DFT results

LDA on r²SCAN+rVV10 geometries predicts that an unsupported (0001)-oriented slab of 6 cation layers from the P-3m1 hexagonal polymorph of La2O3 (2×2 surface cell of 53 Å² with 1 Lu on La sites in the second cation layer from the surface, unterminated, Miller indices referred to a 3.9 × 3.9 × 6.1 Å cell) (remark: not checked against measurements) has a solution energy (taking up bixbyite Lu2O3 and giving off hexagonal La2O3) of 0.418 eV per Lu and a change on doping in the vacuum-level step (face near the dopants minus far face) of 0.06 eV.
one-shot HSE06 on r²SCAN+rVV10 orbitals and geometries predicts that a substrate-free HfO2 film with a thickness of 6 cation layers, cut parallel to the (001) plane of the polar Pca21 crystal (polar axis along c, 1×2 supercell (52 Å²) with 2 OH⁻ adsorbed on the positive surface and 2 H⁺ on the negative surface, 2 Lu substituting for Hf and 1 oxygen vacancy, dopants in the outermost cation layer of the negative polar surface) (remark: not checked against measurements) has a solution energy (taking up bixbyite Lu2O3 and giving off monoclinic HfO2) of -0.284 eV per Lu.
LDA on r²SCAN+rVV10 geometries predicts that a free-standing Hf0.5Zr0.5O2 slab (parent phase: monoclinic P21/c, orientation: (-111), cation layers: 6) (Hf and Zr on alternating cation planes, unpassivated surfaces, 2 Lu_Hf and 1 V_O per 44 Å² supercell, dopants in the first (outermost) cation layer) (remark: not checked against measurements) has a solution energy (taking up bixbyite Lu2O3 and giving off monoclinic HfO2) of -0.157 eV per Lu and a change on doping in the vacuum-level step (face near the dopants minus far face) of -0.85 eV.